Simulation summary

When the point defect Ge_Si in cubic Sc4Si3 (I-43d) (on 1 of 12 sublattice sites) is calculated with SevenNet-l3i5 (machine-learned potential), the substitution energy is -0.30 eV.

When the (100) surface of CdHg2Zn2Te5 (I-4m2) (6.7 Å film) is calculated with LDA, the calculated electronic band gap is 1.26 eV.

When Mo substituting for Ti (6-fold site) in Ti3NiGe2Si2 (Pm) (1 in 12) is calculated with PBEsol, the density of states within about 0.4 eV of the Fermi energy is 0.560 states/eV per atom.

We ran r2SCAN on trigonal CuPd2Sc3(10-10) (P-3m1) (8.0 Å thick layer) and found that its surface energy is 1.46 J/m².

We ran WC on a slab cut parallel to the (110) plane of Al2CrMn (thickness ≈ 10 Å, In substituted for the outermost Al) (remark: doubtful) and found that its net magnetization is 0.02 Bohr magnetons per atom.

We ran SCAN+rVV10 on monoclinic Bi2O10Se3 (C2/c) (remark: doubtful: it includes the strain energy of another functional's geometry) and found that its ΔH_f is -1.05 eV per atom.

We ran r²SCAN+rVV10 on an ultrathin sheet of trigonal CoSTe (P3m1) (1 layer thick) and found that its cleavage energy is 0.57 J/m².

When Ba2CrNbO6 (Fm-3m) is calculated with PBEsol+DMFT (remark: not the ground state), the largest screened d-shell local moment in the paramagnetic phase is 2.907 μB and the maximum short-time (τ = 0) d-shell moment is 3.060 μB.

When the point defect P_O in paratellurite (O2Te) (x_P = 12.5%) is calculated with HSE06, the calculated widest gap in the density of states around E_F is 1.085 eV and the calculated energy separation between the highest filled and lowest empty states is 0.000 eV. Experimentally, undoped O2Te (α, P41212) has an optical gap of 3.75 eV.

When the point defect Pb_Ge (site 3 of 3) in triclinic Cu3Ge5K2O14 (P-1) (on 1 of 5 sublattice sites) is calculated with SevenNet-0 (machine-learned potential), the substitution energy is 3.18 eV.

When the point defect Pu_U in tetragonal SSbU (P4/nmm) (on 1 of 8 sublattice sites) is calculated with r2SCAN (remark: doubtful: it includes the strain energy of another functional's geometry), the substitution energy is -0.93 eV.

We ran PBEsol on Ni substituting for Pd (10-fold site) in CaPd12 (P6/mmm) (1 in 36) and found that its density of states within about 0.4 eV of the Fermi energy is 1.419 states/eV per atom, its spin polarization near the Fermi level is -3.66 % and its maximum atom-resolved spin moment is 0.607 μB.

We ran r2SCAN on orthorhombic BrF3PdRb2 (Amm2) (remark: doubtful) and found that its reciprocal of the direction-averaged inverse hole effective mass is 2.393 m_e.

We ran r²SCAN+rVV10+SOC on the point defect Bi_Pb (site 4 of 7) in monoclinic Pb7S3SeTe3 (Cm) (on 1 of 21 sublattice sites) (remark: doubtful: it includes the strain energy of another functional's geometry) and found that its substitution energy is 0.95 eV.

When a (100) film of SmCoGe (about 11 Å thick) is calculated with PBEsol, the net magnetization is 1.80 Bohr magnetons per atom.

We ran SOGGA11 on the point defect Rh_Co in hexagonal Co3Ta (P63/mmc) (on 1 of 18 sublattice sites) (remark: doubtful: it includes the strain energy of another functional's geometry) and found that its substitution energy is -0.55 eV.